DFT results

compound	symmetry	case	functional	remark	result
CoTi2S4	C2/m	(001) surface, 10.2 Å film	hybrid DFT (HSE06)	-	N(E) within ~0.2 eV of EF 0.368 states/eV per atom
Nb2CN	P6_3/mmc, no. 194	-	hybrid DFT (HSE06)	-	N(E) within ~0.2 eV of EF 0.304 states/eV per atom
WAlO4	C2/m	P substituting for O (site 1 of 3), 4.17% P	hybrid DFT (HSE06)	doubtful	theoretical max. energy gap near EF 1.553 eV
Ca3La3Pd4	C2, no. 5	neutral lanthanum vacancy (site 1 of 2), 30-atom host supercell	r2SCAN+SOC	-	N(E) within ~0.4 eV of EF 0.625 states/eV per atom
ordered Sn0.125Ge0.25Si0.625	P3m1, no. 156	-	GFN1-xTB (tight binding)	-	N(E) within ~0.4 eV of EF 0.152 states/eV per atom
hexagonal-diamond germanium	P6_3/mmc, no. 194	lead substitutional, site fraction 1/48	HSEsol	-	theoretical max. energy gap near EF 0.304 eV; theoretical ε(lowest unoccupied) − ε(highest occupied) 0.304 eV
Ti2Si2MoC5	P3m1, no. 156	platinum substituting for titanium (site 1 of 2), site fraction 1/8	DFT (r2SCAN)	-	substitutional energy 2.42 eV
ScRuNiZn	F-43m, no. 216	hafnium substituting for scandium, site fraction 1/8	mBEEF	-	N(E) within ~0.4 eV of EF 0.573 states/eV per atom
BaMgZn2	R-3m, no. 166	-	vdW-DF-C09	doubtful: it includes the strain energy of another functional's geometry	ΔHf -0.10 eV/atom
V6AlN	R-3, no. 148	-	DFT (r2SCAN)	-	a 7.276 Å; lattice parameter c 6.628 Å; theoretical density 5.682 g/cc; avg. NN distance rNN 2.065 Å; average bond length from Al to its 12 closest atoms 2.696 Å
HfZr5N6	P-6m2, no. 187	lead substituting for zirconium (site 1 of 3), site fraction 1/20	r2SCAN+SOC	-	N(E) within ~0.4 eV of EF 0.260 states/eV per atom
Pt2AuAg3	P-3m1, no. 164	(0001)-oriented surface, 7.1 Å thick	vdW-DF-cx	-	E_vac − EF 4.92 eV
ScPtGaAl	-	(110) film, ~12 Å thick, indexed on the ordered crystal's axes	hybrid DFT (HSE06)	-	E_vac − EF 3.38 eV
IrAl3	Pnma, no. 62	indium substituting for aluminum (site 1 of 2), site fraction 1/24	hybrid DFT (HSE06)	-	N(E) within ~0.4 eV of EF 0.200 states/eV per atom
Fe3GaSi2	P6/mmm	-	DFT (r2SCAN)	-	a 4.898 Å; lattice parameter c 3.876 Å
YbScBi4O8I2	I4/mmm, no. 139	-	DFT (r2SCAN)	-	volume per atom 18.2 A^3/atom
Hf3Zr2Se7Te3	P3m1, no. 156	-	r2SCAN+D3(BJ)	-	N(E) within ~0.4 eV of EF 0.184 states/eV per atom
Cs2PdS2	Cmc2_1, no. 36	platinum substituting for palladium, x_Pt = 25%	hybrid DFT (HSE06)	-	a 3.707 Å; b lattice parameter 12.71 Å; lattice parameter c 12.86 Å; doped-site bond distance d_avg, averaged over the 4 nearest neighbours 2.386 Å; ΔV_atom/V_atom -0.071 %
OsHCl6	C2/m, no. 12	-	HSE06+D3	-	theoretical band-gap energy 1.73 eV
Ni2AuZn	I-4m2	(100) surface, 3.7 Å film	MGGAC	-	N(E) within ~0.2 eV of EF 0.922 states/eV per atom
β-MoB2	R-3m	N substituting for B (site 2 of 2), 1 in 16	r2SCAN+SOC	doubtful: it includes the strain energy of another functional's geometry	substitutional energy 4.30 eV
AgAuAl2O4	P-6m2, no. 187	neutral gold vacancy, 32-atom supercell, referenced to the pure elements	SevenNet-l3i5+D3(BJ) (machine-learned potential)	-	formation energy E_f 0.54 eV
ordered InAs0.2Sb0.8	Cm, no. 8	neutral arsenic on the indium site (next to 2 As and 2 Sb), 30-atom host supercell	DFT (r2SCAN)	-	average outward movement of the atoms coordinating the defect site -0.035 Å; maximum displacement of a host atom from its unrelaxed position 0.145 Å
AgCu	R-3m	-	vdW-DF	-	N(E) within ~0.4 eV of EF 0.287 states/eV per atom
ScBi3O6	P2_1/c, no. 14	hafnium substituting for bismuth (6-fold site), site fraction 1/12	DFT-PBEsol	-	net magnetic moment of the simulation cell (spin only) 1 Bohr magnetons; maximum atom-resolved spin moment 0.194 Bohr magnetons
TiNiAg	I4mm, no. 107	zinc substituting for nickel, site fraction 1/9	DFT-PBEsol	-	substitutional energy 0.43 eV
CoAgAl2	I-4m2, no. 119	(100)-oriented surface, 7.3 Å thick	hybrid DFT (HSE06)	-	theoretical band-gap energy 0.00 eV
SrAgTeF	P4/nmm, no. 129	(100)-oriented surface, 10.7 Å thick	OFR2	-	electron affinity 2.46 eV
K2TlPO4	Imm2, no. 44	(100)-oriented surface, 11.3 Å thick	r2SCAN+D4	-	ionisation energy 4.93 eV
Ca4Mg	P-42_1c, no. 114	(001)-oriented surface, 11.5 Å thick	DFT-PBEsol	-	N(E) within ~0.2 eV of EF 1.307 states/eV per atom
V3B2	P4/mbm, no. 127	tellurium substituting for boron, site fraction 1/12	PET-MAD-S 1.6 (machine-learned potential)	-	substitutional energy 5.20 eV
ordered Sr0.5Ca0.5Te2	P4/nbm, no. 125	(100)-oriented surface, 13.7 Å thick	sX-LDA	-	theoretical Eg^dir 1.407 eV